Calculations on the gas-phase dissociation SiH2(SMe)⁻ → SiH(SMe)⁻ + H with ωB97M-V//ωB97X-D3(BJ) (remark: not checked against measurements) yield a 0 K dissociation energy of 3.24 eV.
With ωB97M-V//ωB97X-D3(BJ), we obtain for the gas-phase dissociation MoH2Cl3⁺ (rearranged) → MoHCl3⁺ + H (remark: not checked against measurements) a 0 K dissociation energy of 2.46 eV.
With ωB97M-V//ωB97X-D3(BJ), we obtain for the loss of H⁻ from the loosely bound InH₃(NH₃)⁻ complex to give InH₂(NH₃) in the gas phase (remark: not checked against measurements) a 0 K dissociation energy of 2.44 eV.
Calculations on the gas-phase dissociation SnH2(OMe2)⁺ → SnH2⁺ (as loosely held pieces) + Me2O with ωB97M-V//ωB97X-D3(BJ) (remark: not checked against measurements) yield a 0 K dissociation energy of 1.06 eV.
Calculations on the gas-phase dissociation GaMe3(OMe2)⁺ → GaMe3 + Me2O⁺ with ωB97M-V//ωB97X-D3(BJ) (remark: not checked against measurements) yield a 0 K dissociation energy of 2.48 eV.
Calculations on the dissociation of SiO(OH)⁺ into SiO⁺ and OH in the gas phase with ωB97M-V//ωB97X-D3(BJ) (remark: not checked against measurements) yield a 0 K dissociation energy of 4.88 eV.
With ωB97M-V//ωB97X-D3(BJ), we obtain for the gas-phase dissociation TaMeCl4⁻ → TaMeCl3⁻ + Cl (remark: not checked against measurements; a ground state's spin is unsure) a 0 K dissociation energy of 4.62 eV.
With ωB97M-V//ωB97X-D3(BJ), we obtain for loss of PH₃⁺ from gaseous AlH₂(PH₃)⁺ to leave neutral AlH₂ (remark: not checked against measurements) a 0 K dissociation energy of 4.55 eV.
Calculations on the gas-phase dissociation Hacnac⁻ → CH3NHC(CH3)CHCO + CH3⁻ (parent molecule: 4-methylamino-3-penten-2-one) with ωB97M-V//ωB97X-D3(BJ) (remark: not checked against measurements; more diffuse functions might bind the anion more; the ion is at best metastable; a dipole-bound anion wouldn't show in this basis) yield a 0 K dissociation energy of 3.19 eV.
Calculations on anion dissociation (SnCl₂(OH)₂⁻ → SnCl(OH)₂⁻ + Cl, gas phase) with ωB97M-V//ωB97X-D3(BJ) (remark: not checked against measurements) yield a 0 K dissociation energy of 2.21 eV.
With ωB97M-V//ωB97X-D3(BJ), we obtain for anion dissociation (SiCl₃I⁻ → SiCl₃⁻ + I, gas phase) (remark: not checked against measurements) a 0 K dissociation energy of 1.23 eV.
With ωB97M-V//ωB97X-D3(BJ), we obtain for the gas-phase dissociation Zn(allyl)2⁺ → Zn(allyl)⁺ + allyl (remark: not checked against measurements) a 0 K dissociation energy of 1.69 eV.
With ωB97M-V//ωB97X-D3(BJ), we obtain for the gas-phase dissociation CH2CHO⁻ → CHCHO⁻ + H (parent molecule: vinoxy radical) (remark: not checked against measurements) a 0 K dissociation energy of 4.71 eV.
Calculations on the unimolecular decomposition CHBr₂⁻ → H⁻ + CBr₂ in vacuum with ωB97M-V//ωB97X-D3(BJ) (remark: not checked against measurements) yield a 0 K dissociation energy of 4.65 eV.
With ωB97M-V//ωB97X-D3(BJ), we obtain for the gas-phase H-loss channel [H₂O₂]⁺ → [HO₂]⁺ + H (parent molecule: hydrogen peroxide) (remark: not checked against measurements) a 0 K dissociation energy of 4.36 eV.
With ωB97M-V//ωB97X-D3(BJ), we obtain for the gas-phase dissociation RhCp(CO)(OH2)⁻ (in loosely held pieces) → Rh(CO)(OH2)⁻ + Cp (remark: not checked against measurements) a 0 K dissociation energy of 3.12 eV.